Calculated properties

According to r2SCAN+rVV10, SbBr3 in Pnma has a lattice energy of 85.7 kJ/mol.
At the r2SCAN+D4 level, POF3 in P21/c shows a lattice energy of 37.8 kJ/mol.